First-principles data

ordered Si0.5Ge0.5 [No. 51] was studied in r2SCAN meta-GGA, where its V/N equals 21.3 A^3/atom.